First-principles data

LAK on r2SCAN geometries predicts that an O atom (bonded to 2 In and 2 Zn; to 1 In and 3 Zn without the defect; 2.99 Å from the defect) at an O vacancy holding two H (charge +2; as one H on metal and a hydroxyl; the missing O was bonded to 4 Zn; nearest metals Zn at 1.9 Å, Zn at 1.9 Å, Zn at 2.1 Å, Zn at 3.2 Å and Zn at 3.4 Å) in amorphous In-Zn oxide (In:Zn = 1:3) (remark: such values missed their lab check; a learned potential made the glass; the sign means little, as η is near 1) has a ¹⁷O quadrupole coupling constant (C_Q) of -1.18 MHz.
r2SCAN meta-GGA predicts that an O atom (bonded to 1 In and 3 Zn; to 2 In and 2 Zn without the defect; 2.75 Å from the defect) at interstitial H (charge -1; as a hydroxyl; nearest metals Zn at 2.2 Å, Zn at 2.4 Å, In at 2.5 Å, Zn at 2.7 Å and In at 2.7 Å) in In-Ga-Zn oxide (amorphous, 5:1:6 metal atomic ratio) (remark: such values missed their lab check; a learned potential made the glass; it may ionize in a larger cell; metals trap two of the electrons, and in HSE06 such forms are almost never as stable as charge +1) has a ¹⁷O quadrupole coupling constant (C_Q) of 1.91 MHz and a quadrupolar asymmetry parameter η_Q of 0.39.
LAK on r2SCAN geometries predicts that an O atom (neighbours Ga at 1.85 Å (which has 4 O), Zn at 1.99 Å (3 O), Zn at 2.07 Å (3 O), Zn at 2.10 Å (4 O); 2.45 Å from the defect) at an O vacancy (charge 0; the missing O was bonded to 1 Ga and 3 Zn; nearest metals Ga at 1.4 Å, Zn at 1.7 Å, Zn at 1.7 Å, Zn at 2.3 Å and Zn at 3.3 Å) in In-Ga-Zn oxide (amorphous, 1:1:2 metal atomic ratio) (remark: such values missed their lab check; a learned potential made the glass) has a ¹⁷O quadrupole coupling constant (C_Q) of -1.85 MHz and a quadrupolar asymmetry parameter η_Q of 0.27.
HSE06 on r2SCAN geometries predicts that an O atom (bonded to 1 In, 1 Ga and 2 Zn; 2.83 Å from the defect) at interstitial H (charge +1; as a hydroxyl; nearest metals Ga at 2.4 Å, Zn at 2.5 Å, Ga at 2.8 Å, Zn at 2.9 Å and Ga at 3.1 Å) in amorphous In-Ga-Zn oxide (In:Ga:Zn = 3:2:1) (remark: such values missed their lab check; a learned potential made the glass) has a ¹⁷O quadrupole coupling constant (C_Q) of 1.51 MHz.
LAK on r2SCAN geometries predicts that an O atom (bonded to 3 In and 1 Zn; 3.34 Å from the defect) at interstitial H (charge +1; as a hydroxyl; nearest metals Zn at 2.5 Å, In at 2.7 Å, Zn at 2.7 Å, In at 2.8 Å and In at 3.5 Å) in In-Ga-Zn oxide (amorphous, 2:1:2 metal atomic ratio) (remark: such values missed their lab check; a learned potential made the glass; includes a lasting rearrangement of the glass) has a ¹⁷O quadrupole coupling constant (C_Q) of -2.03 MHz.
LAK on r2SCAN geometries gives an O atom (bonded to 3 In and 1 Ga at 1.98 to 2.37 Å) in amorphous In-Ga-O with In:Ga = 1:2 (non-defective cell, melt-quench realization 7) (remark: such values missed their lab check; a learned potential made the glass) a ¹⁷O quadrupole coupling constant (C_Q) of 3.02 MHz.
r2SCAN meta-GGA predicts that an O atom (bonded to 3 Ga; 3.73 Å from the defect) at an O vacancy with one H 2.2 Å away (charge -1; as H on metal; the missing O was bonded to 3 Ga; the metals nearest to the vacant site are Ga at 1.5 Å, Ga at 1.6 Å, Ga at 2.2 Å, In at 3.2 Å and Ga at 3.4 Å) in amorphous In-Ga-O with In:Ga = 1:5 (remark: such values missed their lab check; a learned potential made the glass; metals trap two of the electrons, and in HSE06 such forms are almost never as stable as charge +1) has a ¹⁷O quadrupole coupling constant (C_Q) of -3.98 MHz and a quadrupolar asymmetry parameter η_Q of 0.61.
LAK on r2SCAN geometries predicts that an O atom (bonded to 2 Ga and 1 Zn; 3.00 Å from the defect) at an O vacancy holding one H (charge -1; as H on metal; the missing O was bonded to 3 Ga; nearest metals Ga at 1.8 Å, Ga at 1.8 Å, Ga at 1.9 Å, Zn at 3.6 Å and Ga at 3.6 Å) in amorphous Ga-Zn-O with Ga:Zn = 5:1 (remark: such values missed their lab check; a learned potential made the glass; metals trap two of the electrons) has a ¹⁷O quadrupole coupling constant (C_Q) of 5.42 MHz.
r2SCAN with semicore states gives an O atom (bonded to 4 In at 2.10 to 2.48 Å) in amorphous In-Ga-O with In:Ga = 2:1 (non-defective cell, melt-quench realization 5) (remark: such values missed their lab check; a learned potential made the glass) a ¹⁷O quadrupole coupling constant (C_Q) of 2.52 MHz.
r2SCAN meta-GGA predicts that an O atom (bonded to 2 In and 1 Ga; 3.81 Å from the defect) at an O vacancy with one H 2.3 Å away (charge +1; as H on metal; the missing O was bonded to 1 In, 1 Ga and 1 Zn; the metals nearest to the vacant site are In at 2.1 Å, Zn at 2.4 Å, Ga at 3.3 Å, In at 3.5 Å and Zn at 3.7 Å) in amorphous InGaZnO4 of low density (5.24 g/cm³) (remark: such values missed their lab check; a learned potential made the glass; includes a lasting rearrangement of the glass) has a ¹⁷O quadrupole coupling constant (C_Q) of 4.45 MHz and a quadrupolar asymmetry parameter η_Q of 0.87.
LAK on r2SCAN geometries gives an O atom (bonded to 2 In and 2 Zn at 1.98 to 2.53 Å) in amorphous In-Zn oxide (In:Zn = 5:1) (defect-free, quenched sample 6) (remark: such values missed their lab check; a learned potential made the glass) a ¹⁷O quadrupole coupling constant (C_Q) of 2.21 MHz.
LAK on r2SCAN geometries gives an O atom (bonded to 2 In, 1 Ga and 1 Zn; 2.83 Å from the defect) at interstitial H (charge -1; as a hydroxyl; nearest metals Ga at 2.3 Å, In at 2.6 Å, In at 2.8 Å, In at 2.8 Å and Ga at 3.0 Å) in amorphous In-Ga-Zn oxide (In:Ga:Zn = 3:1:2) (remark: such values missed their lab check; a learned potential made the glass; it may ionize in a larger cell; metals trap two of the electrons, and in HSE06 such forms are almost never as stable as charge +1) a ¹⁷O quadrupole coupling constant (C_Q) of 2.73 MHz.
r2SCAN meta-GGA gives an O atom (bonded to 3 In; 2.91 Å from the defect) at an O vacancy with one H 4.4 Å away (charge -1; as H on metal; the missing O was bonded to 2 In and 2 Zn; the metals nearest to the vacant site are In at 1.8 Å, In at 2.0 Å, Zn at 2.2 Å, Zn at 3.2 Å and In at 3.5 Å) in amorphous In-Zn-O with In:Zn = 2:1 (remark: such values missed their lab check; a learned potential made the glass; the structure isn't a minimum in HSE06; it may ionize in a larger cell; metals trap two of the electrons, and in HSE06 such forms are almost never as stable as charge +1) a ¹⁷O quadrupole coupling constant (C_Q) of 4.82 MHz and a quadrupolar asymmetry parameter η_Q of 0.37.
LAK on r2SCAN geometries gives an O atom (bonded to 1 Ga and 2 Zn; 2.69 Å from the defect) at an O vacancy with one H 4.0 Å away (charge -1; as H on metal; the missing O was bonded to 2 Ga and 2 Zn; the metals nearest to the vacant site are Ga at 1.3 Å, Zn at 1.8 Å, Zn at 2.0 Å, Zn at 3.1 Å and Ga at 3.6 Å) in amorphous In-Ga-Zn oxide (In:Ga:Zn = 1:3:6) (remark: such values missed their lab check; a learned potential made the glass; metals trap two of the electrons, and in HSE06 such forms are almost never as stable as charge +1; includes a lasting rearrangement of the glass) a ¹⁷O quadrupole coupling constant (C_Q) of 5.20 MHz.
HSE06 on r2SCAN geometries gives an O atom (neighbours In at 2.06 Å (which has 5 O), In at 2.12 Å (6 O), In at 2.15 Å (6 O); 3.86 Å from the defect) at an O vacancy (charge +2; the missing O was bonded to 4 In; nearest metals In at 2.1 Å, In at 2.1 Å, In at 2.6 Å, In at 3.0 Å and In at 3.5 Å) in a-In2O3 (remark: such values missed their lab check; a learned potential made the glass) a ¹⁷O quadrupole coupling constant (C_Q) of 5.15 MHz and a quadrupolar asymmetry parameter η_Q of 0.56.
LAK on r2SCAN geometries predicts that an O atom (bonded to 2 Ga and 1 Zn at 1.80 to 2.14 Å) in In-Ga-Zn oxide (amorphous, 2:3:1 metal atomic ratio) (non-defective cell, melt-quench realization 7) (remark: such values missed their lab check; a learned potential made the glass) has a ¹⁷O quadrupole coupling constant (C_Q) of -3.42 MHz.
r2SCAN meta-GGA predicts that an O atom (bonded to 2 In and 2 Zn; 3.47 Å from the defect) at an O vacancy (charge 0; the missing O was bonded to 2 In, 1 Ga and 1 Zn; nearest metals In at 1.7 Å, Zn at 1.9 Å, Ga at 2.1 Å, In at 2.7 Å and Zn at 3.7 Å) in In-Ga-Zn oxide (amorphous, 2:1:3 metal atomic ratio) (remark: such values missed their lab check; a learned potential made the glass) has a ¹⁷O quadrupole coupling constant (C_Q) of 1.84 MHz and a quadrupolar asymmetry parameter η_Q of 0.08.
r2SCAN meta-GGA gives an O atom (bonded to 4 In; 3.71 Å from the defect) at an O vacancy (charge 0; the missing O was bonded to 3 In and 1 Ga; nearest metals In at 1.5 Å, In at 2.4 Å, Ga at 2.5 Å, In at 2.6 Å and In at 2.8 Å) in amorphous In-Ga-O with In:Ga = 3:1 (remark: such values missed their lab check; a learned potential made the glass; it may ionize in a larger cell; includes a lasting rearrangement of the glass; the sign means little, as η is near 1) a ¹⁷O quadrupole coupling constant (C_Q) of 1.99 MHz and a quadrupolar asymmetry parameter η_Q of 0.91.
LAK on r2SCAN geometries gives an O atom (bonded to 1 Ga and 3 Zn; to 1 Ga and 2 Zn without the defect; 3.81 Å from the defect) at an O vacancy with one H 4.0 Å away (charge -1; as H on metal; the missing O was bonded to 2 Ga and 2 Zn; the metals nearest to the vacant site are Ga at 1.3 Å, Zn at 1.8 Å, Zn at 2.1 Å, Zn at 3.2 Å and Zn at 3.4 Å) in amorphous Ga-Zn oxide (Ga:Zn = 1:1) (remark: such values missed their lab check; a learned potential made the glass; metals trap two of the electrons) a ¹⁷O quadrupole coupling constant (C_Q) of 1.97 MHz.
LAK on r2SCAN geometries gives an O atom (bonded to 1 Ga and 3 Zn; to 1 Ga and 2 Zn without the defect; 2.78 Å from the defect) at an O vacancy holding two H (charge 0; as two H on metals; the missing O was bonded to 1 Ga and 3 Zn; nearest metals Zn at 2.0 Å, Ga at 2.2 Å, Zn at 2.3 Å, Zn at 2.3 Å and Ga at 3.3 Å) in amorphous Ga-Zn-O with Ga:Zn = 1:2 (remark: such values missed their lab check; a learned potential made the glass; the sign means little, as η is near 1) a ¹⁷O quadrupole coupling constant (C_Q) of -2.89 MHz.
r2SCAN meta-GGA gives an O atom (bonded to 2 In and 2 Ga; 2.88 Å from the defect) at interstitial H (charge -1; as a hydroxyl; nearest metals Zn at 2.4 Å, In at 2.7 Å, In at 3.1 Å, Ga at 3.1 Å and Ga at 3.2 Å) in In-Ga-Zn oxide (amorphous, 4:1:1 metal atomic ratio) (remark: such values missed their lab check; a learned potential made the glass; it may ionize in a larger cell; metals trap two of the electrons, and in HSE06 such forms are almost never as stable as charge +1; includes a lasting rearrangement of the glass) a ¹⁷O quadrupole coupling constant (C_Q) of -3.50 MHz and a quadrupolar asymmetry parameter η_Q of 0.51.
r2SCAN meta-GGA gives an O atom (bonded to 2 Ga and 1 Zn; 3.49 Å from the defect) at interstitial H (charge +1; as a hydroxyl; nearest metals Ga at 2.4 Å, Zn at 2.6 Å, Ga at 2.7 Å, Ga at 2.9 Å and Zn at 3.0 Å) in In-Ga-Zn oxide (amorphous, 1:3:2 metal atomic ratio) (remark: such values missed their lab check; a learned potential made the glass) a ¹⁷O quadrupole coupling constant (C_Q) of 5.94 MHz and a quadrupolar asymmetry parameter η_Q of 0.20.
LAK on r2SCAN geometries gives an O atom (bonded to 3 In and 1 Ga at 2.07 to 2.18 Å) in In-Ga-Zn oxide (amorphous, 10:1:1 metal atomic ratio) (non-defective cell, melt-quench realization 5) (remark: such values missed their lab check; a learned potential made the glass) a ¹⁷O quadrupole coupling constant (C_Q) of 2.84 MHz.
HSE06 on r2SCAN geometries gives an O atom (bonded to 1 In and 3 Zn; 3.26 Å from the defect) at an O vacancy (charge 0; the missing O was bonded to 4 Zn; nearest metals Zn at 1.4 Å, Zn at 1.6 Å, Zn at 1.7 Å, Zn at 2.3 Å and Zn at 3.1 Å) in amorphous In-Zn-O with In:Zn = 1:2 (remark: such values missed their lab check; a learned potential made the glass) a ¹⁷O quadrupole coupling constant (C_Q) of 3.28 MHz.